Formula  System  Functional  Remark  r_min(Co–C) measured from the solute [angstrom]  r_min(Co–Si) measured from the solute [angstrom]  r_min(Co–Cu) measured from the solute [angstrom]  Co solute charge from Bader analysis [e]  Hirshfeld magnetic moment on the Co solute atom [μB]  Atomic volume of the Co solute (Voronoi) [Å^3]
interfacial Co at coincident Cu(111)/3C-SiC(-1-1-1) (C-terminated)  optimal segregation site, A = 0.72 nm² per solute, coincidence lattice of 13:9 surface meshes, azimuthal rotation 13.9°, SiC strained by -1.4% and -1.4%  r²SCAN  an idealized interface, with no sites tried inside the SiC  2.35  2.43  2.44  0.38  1.75  11.2